First-principles data

NaClF (I4/mmm) (+1.6% biaxial strain in the (110) plane, other dimensions held) was studied in mBEEF, where its computed Eg^dir equals 2.855 eV. Ga2Al2B3N7 (Imm2) was studied in HSE06, where its computed Eg^dir equals 4.441 eV.